First-principles data

amorphous In-Ga-Zn-O (In:Ga:Zn = 3:1:2), O atom (bonded to 3 In and 1 Ga; 2.98 Å from the defect) at interstitial H (charge -1; as a hydroxyl; nearest metals Ga at 2.3 Å, Zn at 2.6 Å, In at 2.7 Å, Ga at 2.8 Å and In at 2.8 Å) by DFT (r2SCAN) (remark: not checked against measurements; a learned potential made the glass; it may ionize in a larger cell; metals trap two of the electrons, and in HSE06 such forms are almost never as stable as charge +1; without the cell's charged background, about 0.2 eV higher per unit of positive charge; with the core hole its sign may differ) => O 1s binding energy shift in the initial-state approximation, relative to the O mean in the pristine film -0.31 eV, initial-state O 1s core-level binding energy shift relative to the same atom in the defect-free structure -0.04 eV
amorphous In-Ga-Zn oxide (In:Ga:Zn = 3:2:1), O atom (bonded to 1 In, 1 Ga and 1 Zn; 3.23 Å from the defect) at an O vacancy (charge 0; the missing O was bonded to 2 In and 2 Ga; nearest metals Ga at 1.7 Å, Ga at 1.8 Å, In at 2.0 Å, In at 2.4 Å and In at 3.5 Å) by DFT (r2SCAN) (remark: not checked against measurements; a learned potential made the glass; includes a lasting rearrangement of the glass; with the core hole its sign may differ) => O 1s binding energy shift in the initial-state approximation, relative to the O mean in the pristine film -0.34 eV, initial-state O 1s core-level binding energy shift relative to the same atom in the defect-free structure -0.14 eV
amorphous oxide of Ga and Zn in the atomic ratio 5:1, O atom (bonded to 2 Ga and 1 Zn; 2.89 Å from the defect) at interstitial H (charge +1; as a hydroxyl; nearest metals Ga at 2.3 Å, Ga at 2.8 Å, Ga at 2.9 Å, Zn at 2.9 Å and Ga at 3.1 Å) by DFT (r2SCAN) (remark: not checked against measurements; a learned potential made the glass; without the cell's charged background, about 0.2 eV higher per unit of positive charge; with the core hole its sign may differ) => O 1s binding energy shift in the initial-state approximation, relative to the O mean in the pristine film 0.45 eV, initial-state O 1s core-level binding energy shift relative to the same atom in the defect-free structure 0.09 eV
amorphous InGaZnO4 generated with a cooling rate of 3 K/ps, O atom (bonded to 2 In, 1 Ga and 1 Zn; to 1 In, 1 Ga and 1 Zn without the defect; 2.65 Å from the defect) at an O vacancy with one H 3.7 Å away (charge -1; as H on metal; the missing O was bonded to 1 In, 1 Ga and 2 Zn; the metals nearest to the vacant site are Ga at 1.2 Å, Ga at 1.7 Å, Ga at 2.8 Å, Zn at 3.0 Å and In at 3.3 Å) by DFT (r2SCAN) (remark: not checked against measurements; a learned potential made the glass; it may ionize in a larger cell; metals trap two of the electrons, and in HSE06 such forms are almost never as stable as charge +1; without the cell's charged background, about 0.2 eV higher per unit of positive charge; with the core hole its sign may differ) => O 1s binding energy shift in the initial-state approximation, relative to the O mean in the pristine film 0.57 eV, initial-state O 1s core-level binding energy shift relative to the same atom in the defect-free structure 0.24 eV
amorphous In-Ga-Zn-O (In:Ga:Zn = 2:3:1), O atom (bonded to 1 In and 2 Zn; 3.14 Å from the defect) at an O vacancy (charge +2; the missing O was bonded to 2 In and 1 Ga; nearest metals In at 2.1 Å, In at 2.4 Å, Ga at 2.8 Å, Ga at 3.1 Å and Zn at 3.3 Å) by DFT (r2SCAN) (remark: not checked against measurements; a learned potential made the glass; includes a lasting rearrangement of the glass; without the cell's charged background, about 0.2 eV higher per unit of positive charge; with the core hole its sign may differ) => O 1s binding energy shift in the initial-state approximation, relative to the O mean in the pristine film -0.13 eV, initial-state O 1s core-level binding energy shift relative to the same atom in the defect-free structure 0.17 eV
amorphous In-Ga-Zn-O (In:Ga:Zn = 4:1:1), O atom (bonded to 1 In, 1 Ga and 1 Zn; 3.25 Å from the defect) at an O vacancy holding one H (charge +1; as H on metal; the missing O was bonded to 2 In, 1 Ga and 1 Zn; nearest metals Ga at 1.6 Å, Zn at 2.1 Å, In at 2.4 Å, In at 2.5 Å and Ga at 3.2 Å) by DFT (r2SCAN) (remark: not checked against measurements; a learned potential made the glass; without the cell's charged background, about 0.2 eV higher per unit of positive charge; with the core hole its sign may differ) => O 1s binding energy shift in the initial-state approximation, relative to the O mean in the pristine film -0.25 eV, initial-state O 1s core-level binding energy shift relative to the same atom in the defect-free structure -0.06 eV
amorphous Ga-Zn oxide (Ga:Zn = 1:5), O atom (bonded to 1 Ga and 3 Zn; 3.16 Å from the defect) at an O vacancy (charge +2; the missing O was bonded to 4 Zn; nearest metals Zn at 1.9 Å, Zn at 2.0 Å, Zn at 2.3 Å, Zn at 2.4 Å and Ga at 2.9 Å) by DFT (r2SCAN) (remark: not checked against measurements; a learned potential made the glass; without the cell's charged background, about 0.2 eV higher per unit of positive charge; with the core hole its sign may differ) => O 1s binding energy shift in the initial-state approximation, relative to the O mean in the pristine film 0.19 eV, initial-state O 1s core-level binding energy shift relative to the same atom in the defect-free structure -0.03 eV
amorphous In-Ga-Zn oxide (In:Ga:Zn = 5:1:3), O atom (bonded to 3 In and 1 Ga; 3.96 Å from the defect) at interstitial H (charge -1; as H on metal; nearest metals In at 1.8 Å, In at 1.9 Å, Zn at 2.7 Å, Zn at 3.4 Å and In at 3.4 Å) by DFT (r2SCAN) (remark: not checked against measurements; a learned potential made the glass; usually not the lowest form at this charge; includes a lasting rearrangement of the glass; without the cell's charged background, about 0.2 eV higher per unit of positive charge; with the core hole its sign may differ) => O 1s binding energy shift in the initial-state approximation, relative to the O mean in the pristine film -0.10 eV, initial-state O 1s core-level binding energy shift relative to the same atom in the defect-free structure 0.21 eV
amorphous oxide of In and Zn in the atomic ratio 2:1, O atom (neighbours Zn at 1.90 Å (which has 4 O), In at 2.07 Å (4 O), In at 2.10 Å (6 O); 3.11 Å from the defect) at an O vacancy holding two H (charge 0; as two H on metals; the missing O was bonded to 3 In and 1 Zn; nearest metals In at 2.0 Å, In at 2.1 Å, In at 2.4 Å, Zn at 2.7 Å and In at 3.3 Å) by DFT (r2SCAN) (remark: not checked against measurements; a learned potential made the glass; with the core hole its sign may differ) => O 1s binding energy shift in the initial-state approximation, relative to the O mean in the pristine film -0.42 eV, initial-state O 1s core-level binding energy shift relative to the same atom in the defect-free structure -0.56 eV
amorphous In-Ga-Zn-O (In:Ga:Zn = 1:3:6), O atom (bonded to 2 In and 2 Zn; 2.69 Å from the defect) at an O vacancy holding one H (charge +1; as H on metal; the missing O was bonded to 3 In and 1 Zn; nearest metals In at 2.2 Å, In at 2.5 Å, Zn at 2.5 Å, In at 2.5 Å and In at 3.0 Å) by DFT (r2SCAN) (remark: not checked against measurements; a learned potential made the glass; without the cell's charged background, about 0.2 eV higher per unit of positive charge; with the core hole its sign may differ) => O 1s binding energy shift in the initial-state approximation, relative to the O mean in the pristine film 0.52 eV, initial-state O 1s core-level binding energy shift relative to the same atom in the defect-free structure 0.31 eV
amorphous In-Ga-Zn-O (In:Ga:Zn = 10:1:1), O vacancy holding one H (charge +1) by DFT (r2SCAN) (remark: not checked against measurements; a learned potential made the glass; without the cell's charged background, about 0.2 eV higher per unit of positive charge; with the core hole its sign may differ; some sites aren't minima in HSE06) => defect-induced change in the average initial-state 1s binding energy of the same oxygen atoms within 4 Å of the defect (mean across 21 sites) 0.11 eV, initial-state O 1s BE shift (avg. over O within 4 Å of the defect vs. same atoms without it, min. of 21 sites) -0.05 eV, initial-state O 1s binding energy shift (averaged over O atoms within 4 Å of the defect, relative to the same atoms in the defect-free structure, maximum of 21 sites) 0.19 eV
amorphous oxide of In and Ga in the atomic ratio 1:5, O atom (bonded to 3 Ga; 3.64 Å from the defect) at interstitial H (charge -1; as a hydroxyl; nearest metals Ga at 2.2 Å, Ga at 2.3 Å, In at 2.7 Å, Ga at 3.3 Å and Ga at 3.6 Å) by DFT (r2SCAN) (remark: not checked against measurements; a learned potential made the glass; the structure isn't a minimum in HSE06; it may ionize in a larger cell; metals trap two of the electrons, and in HSE06 such forms are almost never as stable as charge +1; without the cell's charged background, about 0.2 eV higher per unit of positive charge; with the core hole its sign may differ) => O 1s binding energy shift in the initial-state approximation, relative to the O mean in the pristine film 0.77 eV, initial-state O 1s core-level binding energy shift relative to the same atom in the defect-free structure 0.00 eV
amorphous In-Ga oxide (In:Ga = 1:2), O atom (bonded to 1 In and 3 Ga; 3.38 Å from the defect) at an O vacancy (charge +2; the missing O was bonded to 2 In and 2 Ga; nearest metals In at 2.0 Å, Ga at 2.3 Å, Ga at 2.4 Å, In at 2.5 Å and In at 3.5 Å) by DFT (r2SCAN) (remark: not checked against measurements; a learned potential made the glass; without the cell's charged background, about 0.2 eV higher per unit of positive charge; with the core hole its sign may differ) => O 1s binding energy shift in the initial-state approximation, relative to the O mean in the pristine film -0.16 eV, initial-state O 1s core-level binding energy shift relative to the same atom in the defect-free structure -0.22 eV
amorphous oxide of Ga and Zn in the atomic ratio 1:2, O atom (bonded to 2 Ga and 1 Zn; 2.76 Å from the defect) at an O vacancy (charge +2; the missing O was bonded to 1 Ga and 3 Zn; nearest metals Ga at 1.8 Å, Zn at 2.2 Å, Zn at 2.3 Å, Zn at 2.3 Å and Zn at 3.1 Å) by DFT (r2SCAN) (remark: not checked against measurements; a learned potential made the glass; without the cell's charged background, about 0.2 eV higher per unit of positive charge; with the core hole its sign may differ) => O 1s binding energy shift in the initial-state approximation, relative to the O mean in the pristine film 0.47 eV, initial-state O 1s core-level binding energy shift relative to the same atom in the defect-free structure 0.29 eV
amorphous In-Ga oxide (In:Ga = 2:1), O atom (bonded to 3 In and 1 Ga; 3.11 Å from the defect) at an O vacancy (charge +2; the missing O was bonded to 2 In and 1 Ga; nearest metals Ga at 2.0 Å, In at 2.3 Å, In at 2.5 Å, Ga at 2.7 Å and In at 3.0 Å) by DFT (r2SCAN) (remark: not checked against measurements; a learned potential made the glass; without the cell's charged background, about 0.2 eV higher per unit of positive charge; with the core hole its sign may differ) => O 1s binding energy shift in the initial-state approximation, relative to the O mean in the pristine film 0.59 eV, initial-state O 1s core-level binding energy shift relative to the same atom in the defect-free structure -0.04 eV
amorphous oxide of In and Ga in the atomic ratio 1:1, O atom (bonded to 1 In and 2 Ga; 3.74 Å from the defect) at an O vacancy (charge 0; the missing O was bonded to 1 In and 2 Ga; nearest metals Ga at 1.4 Å, In at 1.9 Å, Ga at 2.2 Å, In at 3.6 Å and Ga at 3.7 Å) by DFT (r2SCAN) (remark: not checked against measurements; a learned potential made the glass; with the core hole its sign may differ) => O 1s binding energy shift in the initial-state approximation, relative to the O mean in the pristine film 0.29 eV, initial-state O 1s core-level binding energy shift relative to the same atom in the defect-free structure -0.01 eV